First-principles data

ωB97M-V/SMD//B3LYP-D4 run on aqueous oxidation of the Si-Si bond of SiF-Si at a corner of a ten-atom cage cut from silicon and capped with H, as on a (111) face (a cluster model of silicon) by H2SO5, concerted oxidation pathway, 3 extra explicit waters, 1 mol L⁻¹ pre-associated etchant (remark: this method missed its lab check; the change with temperature is unreliable) finished: overall free-energy barrier ΔG‡ (80 °C, largest climb from the reactants or any earlier minimum) = 124.2 kJ mol⁻¹, log10(k_Eyring/s⁻¹) per bond at 80 °C with 1 mol/L pre-associated etchant = -5.5, overall free-energy barrier ΔG‡ (130 °C, largest climb from the reactants or any earlier minimum) = 134.4 kJ mol⁻¹, log10(k_Eyring/s⁻¹) per bond at 130 °C with 1 mol/L pre-associated etchant = -4.5